DFT results

When an O atom (bonded to 2 In and 2 Zn; 3.49 Å from the defect) at an O vacancy holding two H (charge 0; as one H on metal and a hydroxyl; the missing O was bonded to 3 In; nearest metals In at 2.0 Å, In at 2.1 Å, In at 2.3 Å, Zn at 3.0 Å and Zn at 3.2 Å) in amorphous InGaZnO4 is calculated with r2SCAN (remark: not checked against measurements; a learned potential made the glass; it may ionize in a larger cell; includes a lasting rearrangement of the glass; with the core hole its sign may differ), the initial-state O 1s binding-energy shift (relative to its element's mean in the defect-free film) is 0.18 eV and the initial-state O 1s binding-energy shift (relative to the same atom without the defect) is 0.11 eV.
When an O atom (bonded to 3 In; 3.38 Å from the defect) at an O vacancy (charge 0; the missing O was bonded to 4 In; nearest metals In at 1.6 Å, In at 1.8 Å, In at 2.4 Å, In at 2.5 Å and In at 3.7 Å) in amorphous-phase In₂O₃ is calculated with r2SCAN (remark: not checked against measurements; a learned potential made the glass; with the core hole its sign may differ), the initial-state O 1s binding-energy shift (relative to its element's mean in the defect-free film) is -0.08 eV and the initial-state O 1s binding-energy shift (relative to the same atom without the defect) is 0.10 eV.
We ran r2SCAN on an O atom (bonded to 3 In; 2.77 Å from the defect) at an O vacancy (charge +2; the missing O was bonded to 3 In; nearest metals In at 2.0 Å, In at 2.3 Å, In at 2.7 Å, In at 3.2 Å and In at 3.3 Å) in indium zinc oxide (amorphous, 5 In per 1 Zn) (remark: not checked against measurements; a learned potential made the glass; without the cell's charged background, about 0.2 eV higher per unit of positive charge; with the core hole its sign may differ) and found that its initial-state O 1s binding-energy shift (relative to its element's mean in the defect-free film) is -0.08 eV and its initial-state O 1s binding-energy shift (relative to the same atom without the defect) is 0.27 eV.
When an O atom (bonded to 2 In and 1 Ga; 3.41 Å from the defect) at interstitial H (charge -1; as a hydroxyl; nearest metals Ga at 2.4 Å, In at 2.6 Å, In at 2.7 Å, Zn at 3.3 Å and In at 3.6 Å) in amorphous In-Ga-Zn oxide (In:Ga:Zn = 3:1:2) is calculated with r2SCAN (remark: not checked against measurements; a learned potential made the glass; it may ionize in a larger cell; metals trap two of the electrons, and in HSE06 such forms are almost never as stable as charge +1; without the cell's charged background, about 0.2 eV higher per unit of positive charge; with the core hole its sign may differ), the initial-state O 1s binding-energy shift (relative to its element's mean in the defect-free film) is -0.30 eV and the initial-state O 1s binding-energy shift (relative to the same atom without the defect) is 0.01 eV.
When an O atom (bonded to 1 Ga and 2 Zn; 2.57 Å from the defect) at an O vacancy (charge 0; the missing O was bonded to 2 Ga and 2 Zn; nearest metals Ga at 1.4 Å, Ga at 1.6 Å, Zn at 2.3 Å, Zn at 2.8 Å and Zn at 2.9 Å) in gallium zinc oxide (amorphous, 1 Ga per 1 Zn) is calculated with r2SCAN (remark: not checked against measurements; a learned potential made the glass; with the core hole its sign may differ), the initial-state O 1s binding-energy shift (relative to its element's mean in the defect-free film) is 0.03 eV and the initial-state O 1s binding-energy shift (relative to the same atom without the defect) is 0.16 eV.
When an O atom (bonded to 1 In and 2 Ga; 2.90 Å from the defect) at interstitial H (charge +1; as a hydroxyl; nearest metals In at 2.6 Å, Ga at 2.8 Å, In at 2.8 Å, Ga at 3.0 Å and Ga at 3.0 Å) in amorphous In-Ga oxide (In:Ga = 1:1) is calculated with r2SCAN (remark: not checked against measurements; a learned potential made the glass; without the cell's charged background, about 0.2 eV higher per unit of positive charge; with the core hole its sign may differ), the initial-state O 1s binding-energy shift (relative to its element's mean in the defect-free film) is 0.34 eV and the initial-state O 1s binding-energy shift (relative to the same atom without the defect) is 0.04 eV.
We ran r2SCAN on an O atom (bonded to 3 In and 1 Zn; 3.53 Å from the defect) at an O vacancy (charge 0; the missing O was bonded to 4 In; nearest metals In at 1.7 Å, In at 2.2 Å, In at 2.3 Å, In at 2.6 Å and Zn at 3.1 Å) in indium zinc oxide (amorphous, 1 In per 1 Zn) (remark: not checked against measurements; a learned potential made the glass; includes a lasting rearrangement of the glass; with the core hole its sign may differ) and found that its initial-state O 1s binding-energy shift (relative to its element's mean in the defect-free film) is 0.02 eV and its initial-state O 1s binding-energy shift (relative to the same atom without the defect) is -0.27 eV.
We ran r2SCAN on an O atom (bonded to 1 In, 1 Ga and 2 Zn; to 1 In, 1 Ga and 1 Zn without the defect; 3.55 Å from the defect) at interstitial H (charge -1; as H on metal; nearest metals Zn at 1.7 Å, Ga at 1.7 Å, Zn at 2.9 Å, Zn at 3.0 Å and In at 3.3 Å) in amorphous multicomponent oxide with In, Ga and Zn cations in a mole ratio of 1:1:2 (remark: not checked against measurements; a learned potential made the glass; usually not the lowest form at this charge; includes a lasting rearrangement of the glass; without the cell's charged background, about 0.2 eV higher per unit of positive charge; with the core hole its sign may differ) and found that its initial-state O 1s binding-energy shift (relative to its element's mean in the defect-free film) is 0.47 eV and its initial-state O 1s binding-energy shift (relative to the same atom without the defect) is 0.34 eV.
We ran r2SCAN on an O atom (neighbours Ga at 1.91 Å (which has 3 O), Ga at 1.94 Å (4 O), Zn at 2.02 Å (4 O), Zn at 2.04 Å (5 O); 2.7 Å from the defect) at interstitial H (charge -1; as H on metal; nearest metals Ga at 1.6 Å, In at 2.4 Å, Zn at 2.9 Å, Ga at 2.9 Å and Ga at 3.0 Å) in amorphous multicomponent oxide with In, Ga and Zn cations in a mole ratio of 1:3:6 (remark: not checked against measurements; a learned potential made the glass; usually not the lowest form at this charge; without the cell's charged background, about 0.2 eV higher per unit of positive charge; with the core hole its sign may differ) and found that its initial-state O 1s binding-energy shift (relative to its element's mean in the defect-free film) is 0.68 eV and its initial-state O 1s binding-energy shift (relative to the same atom without the defect) is -0.24 eV.
When an O atom (bonded to 2 In and 1 Ga; 2.80 Å from the defect) at interstitial H (charge -1; as H on metal; nearest metals In at 1.8 Å, Ga at 2.7 Å, In at 2.9 Å, Ga at 3.3 Å and Ga at 3.7 Å) in amorphous In-Ga-Zn oxide (In:Ga:Zn = 2:2:1) is calculated with r2SCAN (remark: not checked against measurements; a learned potential made the glass; usually not the lowest form at this charge; includes a lasting rearrangement of the glass; without the cell's charged background, about 0.2 eV higher per unit of positive charge; with the core hole its sign may differ), the initial-state O 1s binding-energy shift (relative to its element's mean in the defect-free film) is -0.42 eV and the initial-state O 1s binding-energy shift (relative to the same atom without the defect) is -0.14 eV.
We ran r2SCAN on an O atom (bonded to 3 Ga; 2.68 Å from the defect) at interstitial H (charge -1; as a hydroxyl; nearest metals Ga at 2.5 Å, Ga at 2.5 Å, Ga at 2.6 Å, Ga at 2.7 Å and Ga at 2.7 Å) in amorphous-phase Ga₂O₃ (remark: not checked against measurements; a learned potential made the glass; metals trap two of the electrons, and in HSE06 such forms are almost never as stable as charge +1; includes a lasting rearrangement of the glass; without the cell's charged background, about 0.2 eV higher per unit of positive charge; with the core hole its sign may differ) and found that its initial-state O 1s binding-energy shift (relative to its element's mean in the defect-free film) is 0.34 eV and its initial-state O 1s binding-energy shift (relative to the same atom without the defect) is 0.01 eV.
When an O atom (bonded to 1 In, 1 Ga and 1 Zn; 3.29 Å from the defect) at an O vacancy holding one H (charge -1; as H on metal; the missing O was bonded to 2 In, 1 Ga and 1 Zn; nearest metals In at 2.1 Å, Zn at 2.1 Å, Ga at 2.1 Å, In at 2.2 Å and Zn at 3.3 Å) in amorphous multicomponent oxide with In, Ga and Zn cations in a mole ratio of 2:1:3 is calculated with r2SCAN (remark: not checked against measurements; a learned potential made the glass; metals trap two of the electrons, and in HSE06 such forms are almost never as stable as charge +1; includes a lasting rearrangement of the glass; without the cell's charged background, about 0.2 eV higher per unit of positive charge; with the core hole its sign may differ), the initial-state O 1s binding-energy shift (relative to its element's mean in the defect-free film) is -0.20 eV and the initial-state O 1s binding-energy shift (relative to the same atom without the defect) is 0.03 eV.
We ran r2SCAN on an O atom (bonded to 3 Ga; 2.88 Å from the defect) at an O vacancy (charge +2; the missing O was bonded to 1 In and 2 Ga; nearest metals Ga at 2.3 Å, In at 2.3 Å, Ga at 2.8 Å, Ga at 3.2 Å and Ga at 3.2 Å) in amorphous multicomponent oxide with In, Ga and Zn cations in a mole ratio of 1:3:2 (remark: not checked against measurements; a learned potential made the glass; without the cell's charged background, about 0.2 eV higher per unit of positive charge; with the core hole its sign may differ) and found that its initial-state O 1s binding-energy shift (relative to its element's mean in the defect-free film) is 0.88 eV and its initial-state O 1s binding-energy shift (relative to the same atom without the defect) is 0.14 eV.
When an O atom (bonded to 2 In, 1 Ga and 1 Zn; 2.83 Å from the defect) at interstitial H (charge -1; as H on metal; nearest metals Zn at 1.6 Å, In at 1.8 Å, In at 3.2 Å, In at 3.4 Å and Ga at 3.5 Å) in amorphous multicomponent oxide with In, Ga and Zn cations in a mole ratio of 2:1:1 is calculated with r2SCAN (remark: not checked against measurements; a learned potential made the glass; usually not the lowest form at this charge; includes a lasting rearrangement of the glass; without the cell's charged background, about 0.2 eV higher per unit of positive charge; with the core hole its sign may differ), the initial-state O 1s binding-energy shift (relative to its element's mean in the defect-free film) is -0.01 eV and the initial-state O 1s binding-energy shift (relative to the same atom without the defect) is -0.17 eV.
When an O atom (bonded to 4 In; 3.53 Å from the defect) at an O vacancy holding two H (charge +2; as one H on metal and a hydroxyl; the missing O was bonded to 2 In, 1 Ga and 1 Zn; nearest metals In at 2.1 Å, Zn at 2.2 Å, In at 2.2 Å, Ga at 2.4 Å and Ga at 3.7 Å) in amorphous multicomponent oxide with In, Ga and Zn cations in a mole ratio of 10:1:1 is calculated with r2SCAN (remark: not checked against measurements; a learned potential made the glass; without the cell's charged background, about 0.2 eV higher per unit of positive charge; with the core hole its sign may differ), the initial-state O 1s binding-energy shift (relative to its element's mean in the defect-free film) is -0.12 eV and the initial-state O 1s binding-energy shift (relative to the same atom without the defect) is 0.26 eV.
We ran r2SCAN on an O atom (bonded to 1 In and 3 Zn; 2.94 Å from the defect) at an O vacancy holding one H (charge -1; as H on metal; the missing O was bonded to 2 In and 2 Zn; nearest metals Zn at 1.8 Å, In at 2.0 Å, Zn at 2.3 Å, In at 2.7 Å and In at 3.7 Å) in amorphous multicomponent oxide with In, Ga and Zn cations in a mole ratio of 5:1:6 (remark: not checked against measurements; a learned potential made the glass; it may ionize in a larger cell; metals trap two of the electrons, and in HSE06 such forms are almost never as stable as charge +1; without the cell's charged background, about 0.2 eV higher per unit of positive charge; with the core hole its sign may differ) and found that its initial-state O 1s binding-energy shift (relative to its element's mean in the defect-free film) is -0.34 eV and its initial-state O 1s binding-energy shift (relative to the same atom without the defect) is -0.47 eV.